Calculated properties

N_O defect in melt-quenched amorphous InGaZnO₄ (quench rate: 3 K/ps) / DD-PBE0 (remark: a learned potential made the glass; not checked against measurements, and a related check on crystals missed; a single hole may be bound too weakly) / standard deviation over sites of the effective correlation energy U: 0.52 eV